When cubic Ti3AuN [Pm-3m, no. 221] (+3% (001) biaxial strain, out-of-plane dimension fixed) is calculated with PET-OMat-S (machine-learned potential), the minimum optical phonon frequency ω_min at the Γ point (imaginary modes negative) is 105.0 cm-1.